Al5N3PAs (space group Imm2, no. 44) / PET-OMAD-S (machine-learned potential) / volume 14 Å³/atom
BaAu3Ga2 (space group P6/mmm, no. 191), using the BaPd3Ga2 cell parameters / DFT-HSE06 / calculated band gap 0.0 eV
Li2Mg2AlGaO6 (space group C2) / DFT-PBEsol / volume 9 Å³/atom
hafnium disilicide (space group P6222, no. 180) / HISS / calculated band gap 0.0 eV; vs experiment: HfSi2 (Cmcm): band gap 0 eV (metallic, no gap)
YBiO2I2 (space group P4mm, no. 99), (001) plane strained biaxially by +3%, remaining dimensions unchanged / GW (G0W0@r²SCAN) / calculated smallest direct gap 3.374 eV
HfCo2Ag (space group P4/mmm, no. 123), using the HfCo2Cu cell parameters / DFT-PBEsol (remark: without LO-TO splitting) / highest zone-center phonon frequency 286 cm-1
ScPd (space group Pm-3m, no. 221) / WC / density of states within about 0.2 eV of the Fermi level 0.679 states/eV per atom / mean Fermi velocity 6.246 10⁵ m/s
Ba2LuBiO6 (space group Fm-3m, no. 225) / DFT-HSE06 / formation energy -2.5 eV/atom
BePbGe2P4 (space group I-4, no. 82) / HISS / density of states within about 0.2 eV of the Fermi level 0.368 states/eV per atom
Rb2Ba2AsSb (space group P4mm) / DFT-HSE06 / formation energy -0.8 eV/atom
MnGaGe (space group Fmmm) / OFR2 (remark: doubtful: the result may owe much to the strain of another method's geometry) / largest spin moment on one atom 2.497 μB; vs experiment: MnGaGe (Cu2Sb type, P4/nmm): ordered moment 1.66 μB (for Mn, M(I) site)
strontium metavanadate (space group C2/m, no. 12), biaxially strained by +0.8% in the (010) plane / DFT-PBEsol / static dielectric constant 23
LaAgGaIn (space group F-43m, no. 216) / MACE-MPA-0 (machine-learned potential) / shear modulus (Hill average) 13.53 GPa / Young's modulus (Hill average) 37.60 GPa / elastic constant C11 79.86 GPa / elastic constant C12 45.10 GPa / elastic constant C44 11.43 GPa / Poisson's ratio (Hill average) 0.390
Ni2CuAl (space group I4/mmm) / DFT (LDA) / volume 11 Å³/atom
PoGa2Se4 (space group I4/m, no. 87) / DFT-r2SCAN / volume 28 Å³/atom
FePt2Ni (space group P4/mmm, no. 123) / EAM (force field) / lowest optical phonon at the zone centre (negative if imaginary) 101.5 cm⁻¹